At the DFT (PBEsol) level, WCaSrBaO$_6$ (No. 8) (remark: doubtful: the cell and its end members may not have kept one structure) shows a mixing enthalpy with respect to C2/m Ba$_2$CaWO$_6$ and C2/m Sr$_2$CaWO$_6$ of 6.494 meV atom⁻¹.